LAK on r²SCAN geometries predicts that a Zn atom (with a share of the trapped electrons; neighbours O at 1.94, 2.01 and 2.22 Å; nearest metal Zn at 2.32 Å; 2.02 Å from the defect) at an O vacancy holding one H (charge -1; as H on metal; the missing O was bonded to 5 Zn; nearest metals Zn at 2.0 Å, Zn at 2.0 Å, Zn at 2.2 Å, Zn at 2.4 Å and Zn at 2.5 Å) in Ga-Zn-O in the amorphous phase (Ga:Zn at. ratio 1:5) (remark: such values missed their lab check; a learned potential made the glass; it may ionize in a larger cell; metals trap two of the electrons, and in HSE06 such forms are almost never as stable as charge +1) has a ⁶⁷Zn C_Q of 25.2 MHz and an asymmetry parameter of the nuclear quadrupole interaction of 0.69.
r²SCAN gives a Zn atom (bonded to 4 O; 3.82 Å from the defect) at an O vacancy holding one H (charge +1; as H on metal; the missing O was bonded to 2 In and 2 Zn; nearest metals Zn at 2.0 Å, In at 2.1 Å, In at 2.1 Å, Ga at 3.7 Å and Ga at 3.7 Å) in In-Ga-Zn oxide (amorphous, 5:1:6 metal atomic ratio) (remark: such values missed their lab check; a learned potential made the glass; includes a lasting rearrangement of the glass) a ⁶⁷Zn C_Q of 18.8 MHz and an asymmetry parameter of the nuclear quadrupole interaction of 0.67.